Calculated properties

formula, symmetry, case, method, E_surf [J m-2]
GdOs₂Si₂(100) surface, "I4/mmm, no. 139", 4.1 Å film, DFT (PBEsol), 2.47
La₃Zn₂Al(110) surface, "P4/mmm, no. 123", 13.0 Å film, DFT (PBEsol), 0.91